| crystal | case | theory | remark | result |
|---|---|---|---|---|
| Si(111) with one H on each top Si atom | etch step (*Si)3SiH + HF(g) → (*Si)3SiF + H2(g) (HF replacing H), 1.15 nm² slab cell | transition-state theory on ωB97M-V//r²SCAN+rVV10 with a CCSD(T) cluster correction | r2SCAN+rVV10 missed its lab check on barriers | log10 of the rate of crossing the barrier in s⁻¹ (from the gas at 1 Torr, per free site, 25 °C) -21.8; log10 of the rate of crossing the barrier in s⁻¹ (from the gas at 1 Torr, per free site, 250 °C) -11.0; log10 of the rate of crossing the barrier in s⁻¹ (from the gas at 1 Torr, per free site, 600 °C) -5.1 |
| α-cristobalite SiO2(101) with 4.9 single silanols per nm² | etch step (*O)3Si(CF3) + H2O(g) → (*O)3Si(OH) + CHF3(g) (H2O replacing CF3), 1.63 nm² cell | transition-state theory on r²SCAN+rVV10 | this method missed its lab check on barriers; a higher saddle may lie on the way | log10 of the rate of crossing the barrier in s⁻¹ (from the gas at 1 Torr, per free site, 25 °C) -14.6; log10 of the rate of crossing the barrier in s⁻¹ (from the gas at 1 Torr, per free site, 250 °C) -7.6; log10 of the rate of crossing the barrier in s⁻¹ (from the gas at 1 Torr, per free site, 600 °C) -3.8; log10 of the rate constant of crossing the barrier in s⁻¹ (from the adsorbed state, 25 °C) -13.3; log10 of the rate constant of crossing the barrier in s⁻¹ (from the adsorbed state, 250 °C) -2.6; log10 of the rate constant of crossing the barrier in s⁻¹ (from the adsorbed state, 600 °C) 3.0 |